First-principles data

MoP2 (space group C2/m), under uniaxial strain of +1.2% in the [001] direction by r2SCAN+SOC → V/N 14.7 A^3/atom